DFT results

According to r2SCAN+rVV10, interstitial Si in Mg3CdTe4 in P-43m (an ordered alloy) has a Bader charge on Si for defect charge state q = +2 of 0.35 e, a Bader charge on Si for defect charge state q = +1 of 0.13 e, a Bader charge on Si for defect charge state q = 0 of -0.01 e, a Bader charge on Si for defect charge state q = -1 of -0.53 e and a Bader charge on Si for defect charge state q = -2 of -0.94 e.